Q: What does r2SCAN give for Cr6GaSi (space group No. 200) (remark: With all its spins parallel, the crystal lies 53 meV per spin above this order in r2SCAN, which is far less than in the model. So its spins don't follow the model, and none of these values can be relied on)?
A: The mean spins with what they induce (Cr) is 1.91 μB.

Q: What does r2SCAN give for Ti2CoRh (space group No. 123)?
A: The resistivity times mean free path along worst axis is 11.6 ×10⁻¹⁶ Ω m² and the spin polarisation of current is 32 %.

Q: What does HSE06 give for Tl2AuAsBr6 (space group P1)?
A: The calculated least direct gap is 2.52 eV, the calculated band gap with spin-orbit coupling is 2.36 eV and the calculated least direct gap with spin-orbit coupling is 2.39 eV.

Q: What does r2SCAN give for Mg5Si3 (space group No. 140)?
A: The reflectance (450 nm) is 63 %, the reflectance (550 nm) is 55 %, the reflectance (633 nm) is 56 % and the reflectance (650 nm) is 56 %.

Task: estimate the r2SCAN result for BiScO4 (space group No. 65).
Answer: elastic constant (C11) 394 GPa, elastic constant (C12) 6.7 GPa, elastic constant (C13) 124 GPa, elastic constant (C22) 298 GPa, elastic constant (C23) 115 GPa and elastic constant (C33) 344 GPa

Task: estimate the r2SCAN result for Gd5Mg3 (space group No. 123).
Answer: mean Bader basin volume (Gd) 30.2 Å³ and mean Bader basin volume (Mg) 29.2 Å³

Task: estimate the r2SCAN result for YTa4C4 (space group No. 87).
Answer: elastic constant (C11) 438 GPa, elastic constant (C12) 104 GPa, elastic constant (C13) 118 GPa, elastic constant (C33) 589 GPa, elastic constant (C44) 142 GPa and elastic constant (C66) 154 GPa

Task: estimate the r2SCAN result for Ga3O3N (space group No. 174).
Answer: mean Bader basin volume (Ga) 9.1 Å³, mean Bader basin volume (O) 14.8 Å³ and mean Bader basin volume (N) 17.1 Å³

Q: What does r2SCAN give for SrPdPtGa5 (space group No. 44)?
A: The interband ε2 (0.5 eV) is 39, the interband ε2 (0.75 eV) is 45, the interband ε2 (1 eV) is 39, the interband ε2 (1.25 eV) is 37, the interband ε2 (1.5 eV) is 36 and the interband ε2 (2 eV) is 21.

Q: What does r2SCAN give for tungsten dinitride (WN2) (space group No. 227)?
A: The electron density of states mass is 0.37 m_e, the effective density of conduction states at 300 K is 5.6e+18 per cm³, the distance to the next conduction band is 0.00 eV, the hole mass is 0.44 m_e, the hole density of states mass is 4.1 m_e and the effective density of valence states at 300 K is 2.1e+20 per cm³.

Task: estimate the r2SCAN result for Sr2ZnMoO6 (space group No. 87).
Answer: mean electron effective mass 2.00 electron masses

Q: What does r2SCAN+rVV10 give for BaZnBiSb (space group No. 139)?
A: The elastic constant (C11) is 81.3 GPa, the elastic constant (C12) is 33.0 GPa, the elastic constant (C13) is 25.1 GPa, the elastic constant (C33) is 52.6 GPa, the elastic constant (C44) is 23.9 GPa and the elastic constant (C66) is 38.1 GPa.